Calculated properties

When BiTi2VZr4 [#38] is calculated with MACE-MPA-0 (machine-learned potential), the V/N is 20.6 Å^3/atom.